First-principles data

Sb₄As₃Se [Pm] by r2SCAN+rVV10 → real permittivity ε′ at 633 nm -17, imaginary part of the dielectric function at 633 nm 41